crystal	system	method	remark	⁸⁷Sr principal hyperfine coupling constant of smallest magnitude [MHz]	intermediate-magnitude principal value of the ⁸⁷Sr hyperfine tensor [MHz]	largest-magnitude principal value of the ⁸⁷Sr hyperfine tensor [MHz]
m-zirconium dioxide	complex of Ta at the Zr position and Sr at the Zr position (Ta_Zr–Sr_Zr), charge 0, spin 1/2, about C1 symmetry, nucleus: Sr with 7 O at 2.33 to 2.47 Å, part of the defect, 2.38 Å from the atom with the most spin	HSE06	this charge is never the stable one; the isotropic part lacks core polarization	-11.1	-11.1	-26.4